Formula  Symmetry  observed  Method  Result
orthorhombic NaGd2CuS4 (sodium gadolinium copper sulfide)  Cmcm  -  r2SCANh  r2SCANh band gap 1.79 eV; ΔE_g (smallest vertical gap minus band gap, r²SCANh) 0.07 eV
AlVO3  R-3  -  r2SCANh  r2SCANh band gap 1.52 eV
cubic SrTiO3  Pm-3m  band gap 3.2 eV (cubic perovskite)  r2SCANh  r2SCANh band gap 3.09 eV
monoclinic ordered Mg0.75Hg0.25FeP4O12  P2  -  r2SCANh  r2SCANh band gap 2.70 eV
Ca12Fe8Zr7TiSi4O48  P-1  -  r2SCANh  r2SCANh band gap 3.70 eV; ΔE_g (smallest vertical gap minus band gap, r²SCANh) 0.00 eV
trigonal SrCo2F6 (strontium cobalt fluoride)  P-31m  -  r2SCANh  r2SCANh band gap 3.82 eV; ΔE_g (smallest vertical gap minus band gap, r²SCANh) 0.00 eV